Computed values

r2SCAN+rVV10 run on Mg4PdAl (space group I422), (100) surface, 16.8 Å film finished: density of states within about 0.2 eV of the Fermi level = 0.424 states/eV per atom
DFT (PBEsol) run on intermetallic Ir2In3, thin (0001)-oriented layer, ~11 Å thick, outermost In replaced by Ga finished: density of states within about 0.2 eV of the Fermi level = 0.510 states/eV per atom
DFT (PBEsol) run on Y2ZrZn3 (space group P-3m1) finished: density of states within about 0.2 eV of the Fermi level = 1.044 states/eV per atom, shear modulus (Hill average) = 34.85 GPa, Young's modulus (Hill average) = 91.18 GPa, elastic constant C11 = 140.3 GPa, elastic constant C12 = 55.91 GPa, elastic constant C13 = 43.50 GPa
DFT (r2SCAN) run on intermetallic TiRu2Ni3Al4(1 1 0) slab (space group P4mm), slab thickness = 8.4 Å (remark: doubtful) finished: density of states within about 0.2 eV of the Fermi level = 0.542 states/eV per atom
DFT-LDA run on Sr2FeMoO6 (space group I4/m), (100) surface, 8.3 Å film (remark: doubtful) finished: density of states within about 0.2 eV of the Fermi level = 0.253 states/eV per atom, spin polarisation near the Fermi level = -74.87 %, largest spin moment on one atom = 3.625 μB
hybrid DFT (HSE06) run on Fe2Co2Ni (space group I4mm), (100) surface, 6.1 Å film (remark: doubtful: the run may have ended in a false, metastable or unconverged electronic or spin state) finished: density of states within about 0.2 eV of the Fermi level = 0.268 states/eV per atom, spin polarisation near the Fermi level = -26.99 %, largest spin moment on one atom = 3.259 μB
hybrid DFT (HSE06) run on intermetallic NbRhPtCu (space group I-4m2) finished: density of states within about 0.2 eV of the Fermi level = 0.347 states/eV per atom, mean Fermi velocity = 6.852 10⁵ m/s
r2SCAN+SOC run on calcium gold copper germanide CaAuCuGe2 (space group I-4m2) finished: density of states within about 0.2 eV of the Fermi level = 0.297 states/eV per atom
DFT (PBEsol) run on intermetallic Ba3Ag2Sn2, thin (001)-oriented layer, ≈8-Å-thick layer with the outermost Sn substituted by Si, indices in the ordered crystal's lattice basis finished: density of states within about 0.2 eV of the Fermi level = 0.687 states/eV per atom
DFT (PBEsol) run on Ag2SbF8(1 0 0) slab (space group C2/m), slab thickness = 10.0 Å finished: density of states within about 0.2 eV of the Fermi level = 0.293 states/eV per atom
DFT (r2SCAN) run on intermetallic NbSn2 (space group I4/mcm) finished: density of states within about 0.2 eV of the Fermi level = 0.580 states/eV per atom
DFT-LDA run on intermetallic CrIr2Rh(1 0 0) slab (space group I4/mmm), slab thickness = 5.7 Å finished: density of states within about 0.2 eV of the Fermi level = 1.360 states/eV per atom, spin polarisation near the Fermi level = 9.06 %, largest spin moment on one atom = 2.547 μB
DFT (r2SCAN) run on lanthanum platinum aluminum silicide La2PtAl6Si4 (space group R-3m), (10-11) face, slab thickness = 3.6 Å (remark: doubtful) finished: density of states within about 0.2 eV of the Fermi level = 0.537 states/eV per atom
HISS run on Bi2CuO4 (space group I4/mmm), (100) surface, 9.8 Å film finished: density of states within about 0.2 eV of the Fermi level = 0.113 states/eV per atom
DFT (r2SCAN) run on tantalum nickel phosphide TaNi4P2 (space group P42/mnm), (0 0 1) face, slab thickness = 8.7 Å finished: density of states within about 0.2 eV of the Fermi level = 0.688 states/eV per atom
DFT (PBEsol) run on cadmium tin telluride CdSn4Te5 (space group I4/m), (1 0 0) face, slab thickness = 4.9 Å finished: density of states within about 0.2 eV of the Fermi level = 0.334 states/eV per atom